Q: What does WC give for SrAu2Si2 (I4/mmm)?
A: The calculated bandgap is 0.00 eV.

Q: What does WC give for GaB3Sb2As2 (Cm, No. 8) (ε_[010] = -2%, uniaxial)?
A: The calculated bandgap is 0.00 eV.

Task: estimate the DSH result for InAl2PAs2 (I-4m2).
Answer: calculated bandgap 2.10 eV

Q: What does HSE06 give for ZrMgN2 (I41/amd, No. 141) ((001)-plane biaxial strain: -3%, cell clamped out of plane)?
A: The calculated bandgap is 1.60 eV.